Compound	Space group	Case	Theory	Remark	Result
TaNbW6	No. 65	-	PET-OMAD-S (machine-learned potential)	-	shear sound speed (polycrystalline) 2.367 km/s; Debye temperature derived from elastic moduli 313.1 K
C2H2N2Se	Pnma	-	rVV10	-	CBM effective mass 1.36 m0
CdIrF6	No. 148	lattice parameters set to HgIrF6 values	r2SCAN	-	mean distance to the closest neighbouring atom 1.981 Å; ⟨d⟩ from the Cd site to its 6 NNs 2.239 Å
Ga2Al4P3As3	P3m1	-	HSE06	-	calculated lowest direct bandgap 2.222 eV
MnFe14Si	Cmmm	+1.5% uniaxial strain along [100]	PBEsol	-	near-Fermi-level density of states (DOS, window half-width ≈ 0.4 eV) 1.020 states/eV per atom; spin polarization near the Fermi level 26.84 %; largest single-site spin moment (m_max) 2.262 μB; elastic strain energy 1.252 meV atom⁻¹; applied uniaxial stress (σ > 0 for tension) 2.460 GPa
C8H6S2	P21/c	+1.5% uniaxial strain along [001], other dimensions held	r²SCAN+D3(BJ)	doubtful	CBM effective mass 2.96 m0
AgYTe2	No. 122	-	PET-OMat-S (machine-learned potential)	-	wavenumber of the lowest-lying optical phonon at the Brillouin zone centre (negative if imaginary) 21.71 1/cm
C6H8N2O4S	P21/m	-	SevenNet-0+D3(BJ) (machine-learned potential)	-	formation energy from the elements -0.56 eV per atom
Ba2ScBiO6	Fm-3m	-	WC	-	atomic volume 14.6 Å3/atom
TaTiCo6	No. 25	-	MACE-MPA-0 (machine-learned potential)	-	Voigt–Reuss–Hill shear modulus 67.72 GPa; isotropic Young's modulus in the Voigt–Reuss–Hill (VRH) scheme 182.3 GPa; Poisson's ratio (Voigt–Reuss–Hill average) 0.346; polycrystalline longitudinal sound velocity 5.354 km/s; shear sound speed (polycrystalline) 2.595 km/s; Debye temperature derived from elastic moduli 379.0 K
InAlO3	No. 161	biaxial ε_∥ = -1.5%, (0001) plane	GW (G₀W₀@r²SCAN)	-	calculated lowest direct bandgap 4.714 eV
silver(I) dicyanamide	No. 62	-	PBEsol	doubtful	CBM effective mass 0.68 m0
NiIr2Cu21	No. 10	-	PET-OMat-S (machine-learned potential)	-	bulk elastic modulus 157 GPa
Pb2MnTe4	No. 166	-	rev-vdW-DF2	-	formation energy from the elements -0.18 eV per atom
cubic perovskite strontium ferrate(IV)	-	biaxial ε_∥ = -1%, (001) plane	r2SCAN	-	atomic volume 11.1 Å3/atom
Ni3S	No. 12	-	PBEsol	-	formation energy from the elements -0.23 eV per atom
Hf3Zr2C4N	No. 160	lattice parameters set to Hf3V2C4N values	HSE06	-	calculated bandgap energy 0.00 eV
Zr6C3N2	No. 12	-	PBEsol	-	near-Fermi-level density of states (DOS, window half-width ≈ 0.4 eV) 0.309 states/eV per atom
In6MoO12	No. 148	-	PBEsol	-	wavenumber of the lowest-lying optical phonon at the Brillouin zone centre (negative if imaginary) 62.98 1/cm; mean high-frequency relative permittivity 5.907; mean long-wavelength refractive index 2.430; Δn (n_e − n_o) -0.093
C2H6Hg	No. 14	under 2 GPa pressure	r²SCAN+D3(BJ)	-	atomic volume 9.1 Å3/atom
Ca5CrSe6	No. 12	-	MACE-MPA-0 (machine-learned potential)	-	atomic volume 25.5 Å3/atom
Ga2Ge3S3Te3	R3m	-	HSE06	-	calculated bandgap energy 0.00 eV
FeCo7	No. 225	biaxial ε_∥ = +1%, (001) plane	PBEsol+DMFT	-	maximum PM-phase persistent d-shell moment 1.758 μB; largest equal-time local magnetic moment of any d shell 2.343 μB
NaMgScI6	P312	-	SevenNet-l3i5+D3(BJ) (machine-learned potential)	-	atomic volume 35.7 Å3/atom